Computed values

Crystal  Space group  Case  Method  Remark  Smallest-magnitude ¹¹⁹Sn A-tensor principal component [MHz]  ¹¹⁹Sn hyperfine A-tensor eigenvalue with the second-largest absolute value [MHz]  Principal ¹¹⁹Sn hyperfine coupling constant of largest magnitude [MHz]
rutile SnO2  P42/mnm  F on O's site next to In on Sn's site, charge +1, spin 1/2, about Cs symmetry, nucleus: Sn with 5 O at 2.00 to 2.06 Å and 1 F at 2.17 Å, 3.91 Å from the atom with the most spin  HSE  the isotropic part lacks core polarization  10.2  11.1  11.3